C6H4Br2O2Se in Pc, at 1.5 GPa by MS-B86bl → electron band mass 1.12 m₀
BaCaGeS4 in P21/m, No. 11, -2% uniaxial strain along [100] by GGA-PBEsol → electron band mass 0.73 m₀